crystal, space group, system, theory, remark, result
WMo2, #65, -, DFT-PBE, -, density of states within about 0.2 eV of the Fermi level 0.550 states/eV per atom
Hf2Al3(100) surface, #43, 4.7 Å film, DFT-r2SCAN, -, density of states within about 0.2 eV of the Fermi level 0.749 states/eV per atom
Al, -, "(0001) film, about 7 Å thick, with In for the outermost Al", DFT-r2SCAN, doubtful, density of states within about 0.2 eV of the Fermi level 0.399 states/eV per atom
IrTe2, C2/m, "(100) surface, 10.1 Å film", DFT-r2SCAN, -, density of states within about 0.2 eV of the Fermi level 0.480 states/eV per atom
TaGeC2, P63mc, "(10-10) surface, 8.4 Å film", DFT-PBE, -, density of states within about 0.2 eV of the Fermi level 0.301 states/eV per atom
CaGaAl2As, #156, -, DFT (LDA), -, density of states within about 0.2 eV of the Fermi level 0.231 states/eV per atom
MoFe2B4(001) surface, #71, 18.8 Å film, DFT-PBEsol, -, density of states within about 0.2 eV of the Fermi level 0.513 states/eV per atom; spin polarisation near the Fermi level -54.84 %; largest spin moment on one atom 1.584 μB
HfZr2CN2(010) surface, #44, 4.6 Å film, DFT-PBE, -, density of states within about 0.2 eV of the Fermi level 0.464 states/eV per atom
CuCrTe2, P-4m2, "sheet, 3 layers", rev-vdW-DF2, -, density of states within about 0.2 eV of the Fermi level 0.625 states/eV per atom; spin polarisation near the Fermi level 99.93 %; largest spin moment on one atom 3.006 μB
HfMnGe(10-10) surface, #189, 11.3 Å film, DFT-r2SCAN, -, density of states within about 0.2 eV of the Fermi level 0.595 states/eV per atom; spin polarisation near the Fermi level -10.99 %; largest spin moment on one atom 3.362 μB
orthorhombic palladium monosilicide(001) surface, -, 6.1 Å film, DFT-PBEsol, -, density of states within about 0.2 eV of the Fermi level 0.456 states/eV per atom
δ-titanium hydride(111) surface, #225, 7.7 Å film, DFT-PBEsol, -, density of states within about 0.2 eV of the Fermi level 0.769 states/eV per atom